First-principles data

Within DFT (LDA), La2Zn17 in R-3m (+2.25% [1-100] uniaxial strain, lateral dimensions fixed) is found to have an electronic density of states near the Fermi level (within about 0.4 eV) of 0.268 states/eV per atom.
Within DFT-PBEsol, FePt2Ni in Pmmm (-2.4% uniaxial strain along [001]) is found to have a d_max from Fe to its first coordination shell of 2.678 Å and an average transverse strain of 0.715 %.
Within DFT-PBE, TiSiC2 in Cm (at 2 gigapascals) is found to have a cell parameter a of 36.72 Å, a unit cell dimension b of 3.198 Å, a length of lattice vector c of 5.587 Å, a crystal density of 3.546 g/cm³, an average nearest-neighbor distance of 1.925 Å and a shortest Ti–neighbor distance in the first coordination shell of 1.976 Å.
K2Pb2Se5 in C2/c was studied in DFT (LDA), where its effective mass of electrons equals 0.17 m_0.
ordered FeS0.25Te0.75 in I4mm (at 3 gigapascals) was studied in PBE+D3(BJ), where its electronic density of states near the Fermi level (within about 0.2 eV) equals 0.674 states/eV per atom, its spin polarization near the Fermi level equals 9.57 % and its largest atomic spin magnetic moment equals 1.832 Bohr magnetons.
Ga2AsP in Cm (-1% uniaxial strain along [001]) was studied in PET-OMat-S (machine-learned potential), where its E_strain equals 0.980 meV atom⁻¹ and its stress along the uniaxial loading direction (positive for tension) equals -1.433 GPa.
A two-dimensional (2D) nanosheet of Pb3GeSSe7 was studied in PW91, where its electronic density of states near the Fermi level (within about 0.2 eV) equals 0.400 states/eV per atom.
Within SCAN, VSeTe in P3m1 (in the unit cell of MoSeTe) is found to have a magnetization M of 0.33 μB/atom.
Ge3Si3N8 in C2 (+1% uniaxial strain along [100]) was studied in DFT-PBE, where its effective mass of electrons equals 0.34 m_0.
beta-germanium nitride (+2% uniaxial deformation along [0001]) was studied in DFT-PBEsol, where its calculated E_gap equals 1.71 eV.
ordered Mg0.5Zn0.5O in P-4m2 (+2.4% equibiaxial strain in (100)) was studied in DFT-PBE, where its atomic volume equals 12.6 Å³ per atom.
Within PBE+D3(BJ), ZrSnSe4 in P-3m1 is found to have a crystal density of 5.818 g/cm³, an average nearest-neighbor distance of 2.705 Å, a cell parameter a of 3.785 Å, a length of lattice vector c of 12.09 Å and a mean bond length between the Zr site and its 6 nearest neighbours of 2.696 Å.
Within DFT-PBE, Ir2NiCu in P-6m2 is found to have an in-plane ρ_0 × λ (⊥ c) of 6.132 10⁻¹⁶ Ω m² and a ρλ along the c-axis of 12.06 10⁻¹⁶ Ω m².
Within PBE0@PBE, NaYSe2 in R-3m is found to have a calculated minimum direct band gap of 4.585 eV.
Within DFT-PBE, BaSrZr2O6 in P4/mmm is found to have an effective mass of electrons of 0.51 m_0.
Within DFT (LDA), zirconium silicon sulfide (ZrSiS) in P4/nmm (remark: doubtful) is found to have a G_VRH of 101.3 GPa, a polycrystalline Young's modulus (Hill) of 247.8 GPa, an elastic stiffness coefficient c11 of 285.9 GPa, an elastic stiffness coefficient c12 of 89.79 GPa, an elastic stiffness coefficient c13 of 84.82 GPa and an elastic stiffness coefficient c33 of 253.9 GPa.